Compound & Case & Theory & Remark & max. displacement in the slab as the SiF₂ group gets clear [Å] \\
\hline
initially bare Si(100), with buckled dimers (p(2×2)), then modified (added F: 8.5 per nm²) & recoil ejection of SiF2 from the surface, kick along the outward normal to the group SiF2 as a whole, which has 2 Si-Si bonds to the surface and whose Si lies 1.49 Å below the highest atom, 1.18 nm² cell at 0 K, one trajectory after a recoil of 5.12 eV & r2SCAN molecular dynamics & may be off, as the trajectory didn't conserve energy well & 0.48 \\